When a surface O atom (bonded to 4 La; 0.7 Å below the adsorbate-free surface's top heavy atom) beside intact adsorbed acetylacetone (enol) on bare hexagonal La2O3(0001) (coverage 0.83 per nm²) is calculated with PBEsol ΔSCF on r²SCAN+rVV10 geometries (remark: its lab check passed, but had no case like this; the substrate's O line converged slowly; at best metastable, as a reacted form is lower; a little less sure, as it converged slowly), the oxygen 1s core-electron binding energy shift (ΔCEBE) from the same level in the substrate is -0.11 eV.
We ran r²SCAN+rVV10 on r²SCAN geometries on an extra tin atom in amorphous SiO2 with an OH content of one group per six Si atoms (q = +1 e, Fermi level in mid-gap, arithmetic mean over the global-minimum sites of the cells) (remark: not checked against measurements; the glass is a bond-switching model) and found that its E_sol (ref. bulk Sn) is 1.54 eV and its solution energy referenced to the isolated Sn atom is -1.85 eV.
We ran HSE06 on r²SCAN geometries on an additional molybdenum atom in the amorphous Na2Si2O5 matrix (q = +1 e, Fermi level in mid-gap, arithmetic mean over the global-minimum sites of the cells) (remark: not checked against measurements; a learned potential made the glass) and found that its solution energy referenced to the isolated Mo atom is -2.78 eV.
When the gas-phase dissociative electron attachment e⁻ + SeH(hmds) → Se(hmds) + H⁻ (hmds: bis(trimethylsilyl)amido) is calculated with ωB97M-V//ωB97X-D3(BJ) (remark: not checked against measurements), the thermochemical threshold E_th(0 K) is 2.04 eV.